CHC(C)O adsorbed on Rh(211); rev-vdW-DF2; nearest surface Rh distance from adsorbate C: 1.94 Å; length of the longest C-C bond within the adsorbed species: 1.49 Å; C–H bond length in the adsorbate: 1.10 Å; C–O bond length in the adsorbate: 1.22 Å